Computed values

Crystal; System; Theory; Remark; Result
Ni(cyclo[CCHCHCHCH])(CH2CHCH2) adsorbed on Al/Ni-terminated NiAl(110); -; r2SCAN+rVV10//rev-vdW-DF2; the same calculation in rev-vdW-DF2 missed its lab check; energy of formation from Ni(s), CH4(g) and H2(g) 9.64 eV
Mo(N(CH3)2)3 adsorbed on Si-terminated tetragonal MoSi2(112) precovered with 15.7 Si per nm²; 1.65 nm² cell; RPBE//rev-vdW-DF2; "the same calculation in rev-vdW-DF2 missed its lab check on clean surfaces; the surface itself rearranges; an adsorbed state may be short-lived; the search may have missed a lower arrangement of the layer; the layer is metastable"; "E_f (vs. Mo(s), CH4(g), NH3(g), H2(g)) 7.47 eV; shift in adsorption energy vs. the clean surface (positive if weaker) 1.13 eV"
Rh(CH3C(O)CHC(CH2)O)(acac) adsorbed on Rh(111) precovered with 2.5 I per nm²; 1.57 nm² cell, acac: acetylacetonate; r2SCAN+rVV10//rev-vdW-DF2; "the same calculation in rev-vdW-DF2 missed its lab check on clean surfaces; the slab's lower magnetic state isn't used"; "E_f (vs. Rh(s), CH4(g), H2O(g), H2(g)) 9.82 eV; shift in adsorption energy vs. the clean surface (positive if weaker) 0.31 eV"
SiF2I on CsCl-structured RuSi(110), mixed Ru/Si termination; -; optB88-vdW//rev-vdW-DF2; the same calculation in rev-vdW-DF2 missed its lab check; formation energy relative to HF(g), SiH4(g), HI(g) and H2(g) -5.00 eV
CH2ICH adsorbed on Ru(0001); -; rev-vdW-DF2; "this method missed its lab check; some starts fell apart, so it may be short-lived"; E_f [CH4(g)/HI(g)/H2(g) reference] 0.68 eV
CH2C(N)NH2 on Ni/Si-terminated NiSi(111); -; r2SCAN+rVV10//rev-vdW-DF2; the same calculation in rev-vdW-DF2 missed its lab check; E_f [CH4(g)/NH3(g)/H2(g) reference] 1.35 eV
MoO2(CH3)Cl* on Mo(321); -; r2SCAN+rVV10//rev-vdW-DF2; the same calculation in rev-vdW-DF2 missed its lab check; reaction energy of formation from solid molybdenum and the gases CH4, HCl, H2O and H2 -5.04 eV
Al(C2H5)3Br adsorbed on the Al-terminated Al3Ti(110) surface; -; RPBE//rev-vdW-DF2; the same calculation in rev-vdW-DF2 missed its lab check; E_f (vs. Al(s), HBr(g), CH4(g), H2(g)) 3.75 eV
H_i in amorphous InGaZnO4; mean over sites, Fermi level at the conduction band minimum, against ½H2; HSE06 (relaxed in HSE06); "a learned potential made the glass; not checked against measurements; some of its traps are shallow in r2SCAN, and may ionise in a larger cell"; E^f (q = -1) 0.66 eV
CHCHCHCHCCHC* on Ir(111); -; r2SCAN+rVV10//rev-vdW-DF2; the same calculation in rev-vdW-DF2 missed its lab check; E_f (vs. CH4(g), H2(g)) 6.71 eV
one H substituting for O in amorphous In-Ga-Zn oxide (In:Ga:Zn = 1:3:6); mean over sites, Fermi level at the conduction band minimum, against ½O2 and ½H2; HSE06 (relaxed in HSE06); "a learned potential made the glass; not checked against measurements; some of its traps are shallow in r2SCAN, and may ionise in a larger cell"; E^f (q = -1) 4.32 eV
cyclo[CCHCHCHCHCH] adsorbed on Mo/N-terminated β-Mo2N(001); -; RPBE//rev-vdW-DF2; the same calculation in rev-vdW-DF2 missed its lab check; E_f (vs. CH4(g), H2(g)) 6.91 eV